Simulation summary

As measured, LaPd2Ge2 (I4/mmm) has a = 4.338, c = 10.063 Å (CeAl2Ga2 type).
Task: estimate the DFT-PBEsol result for LaPd2Ge2 (space group I4/mmm).
Answer: a 4.337 Å, c lattice constant 10.09 Å, density ρ 8.700 g/cm³, average nearest-neighbor distance 2.666 Å and smallest interatomic separation 2.493 Å

Q: What does HSE06@PBE give for an ultrathin sheet of BiSb3Se3Te3 (space group Cm, monoclinic) (layer count 2) (remark: doubtful)?
A: The ionisation energy is 5.39 eV.

Task: estimate the LDA (VWN) result for an ultrathin sheet of Ti2SnS3Se3.
Answer: average DOS within approximately ±0.4 eV of the Fermi level 0.308 states/eV per atom

Q: What does DFT-PBEsol give for a (101)-cut slab of Al2Cu (with a thickness of about 10 Å)?
A: The work function φ is 4.59 eV.